## fluorinated monoclinic HfO2(-111), with 18.3 F per nm², surface F atom (bonded to Hf, and to Mg of the adsorbate; 0.1 Å above the adsorbate-free surface's top heavy atom) beside intact adsorbed MgCp2, coverage 0.76 per nm²
HSE06 ΔSCF on r2SCAN+rVV10 geometries results
remark: its lab check passed, but had no case like this; the surface is metastable, as it has a lower form; partly dissociated, with a bond stretched by over 18%; a bond of the surface opens
F 1s binding energy (referenced to the vacuum level of the adsorbate-free surface, calibrated to one measured line): 692.65 eV